Calculated properties

At the DFT-LDA level, substitutional O on the N site (ON) in MoN (No. 194) (6.25% O doping) shows a near-Fermi-level density of states (DOS, window half-width ≈ 0.4 eV) of 0.480 states/eV per atom. At the DFT-LDA level, the (100) surface of HfO2 (Pca21) (10.5 Å film) (remark: doubtful: it includes the strain energy of another functional's geometry) shows a γ_surf of 1.91 J m-2. According to EAM (force field), a (111) slab of fcc Cu (film thickness 6.3 Å) has a γ_surf of 1.50 J m-2. Measurements on Cu (Fm-3m) find a mean surface energy of 1.65 J/m² (solid-vapor). At the GGA-PBE level, AsBe2CaP (No. 12) (remark: doubtful) shows an ε∞ (isotropic average) of 10.02 and a polarization-averaged long-wavelength refractive index of 3.166. At the GGA-PBE level, LiNbO3-type LiO3Ta shows a bulk modulus K of 123 GPa. As measured, it has a bulk modulus of 126.36 GPa (trigonal, 298 K, adiabatic, Hill average of single-crystal elastic constants). According to GGA-PBEsol, ordered PtIn1.5Al0.5 (No. 65) has an atomic volume of 20.5 Å³ per atom. According to GGA-PBEsol, InLiTe2 (No. 156) has an atomic volume of 32.0 Å³ per atom. According to HSE, α-cristobalite GeO2 (No. 92) has a computed band gap Eg of 5.12 eV. As measured, GeO2 (rutile, P42/mnm) has a band gap of 4.68 eV. According to PET-OMat-S (machine-learned potential), a neutral Cu interstitial in GaAlN2 (Cm) (36-atom cell, from the pure elements) has an energy of formation of 5.07 eV. According to optB88-vdW, AuI3Rb (No. 12) has a ΔEf of -1.02 eV/atom. According to GGA-PBE, TiVW2O10 (Pmm2) has a magnetic moment of 0.05 Bohr magnetons per atom. At the PW91 level, a (110) slab of NbP (No. 109) (film thickness 4.7 Å) shows a WF of 4.65 eV.